DFT (PBE) gives CoCu in Cmmm, #65 a V/N of 12 Å³ per atom.